rutile germania (P42/mnm, no. 136), diffusion of oxygen-site chlorine via oxygen vacancies, path: the lowest for long-range travel, charge +3; HSE06 (remark: the pair may not be bound; a rival form or path lies close; not checked against measurements); ΔP_min, lowest principal value of the transition-state elastic dipole tensor less the orientational average of the ground-state one (P > 0 for expansion): -7.2 eV; ΔP_2 (ΔP_1 ≤ ΔP_2 ≤ ΔP_3), principal values of the saddle-point elastic dipole minus the orientation-averaged ground-state dipole, positive = expansive: 5.7 eV; largest principal value of the saddle-point elastic dipole tensor relative to the orientationally averaged ground-state dipole tensor (positive for lattice expansion): 11.8 eV